With r2SCAN+SOC, we obtain for a Sr substitutional on Ca (14-fold site) in Ca2PdAu3In2 in P3m1 (1 in 8) (remark: doubtful: it includes the strain energy of another functional's geometry) a substitution energy of 0.31 eV.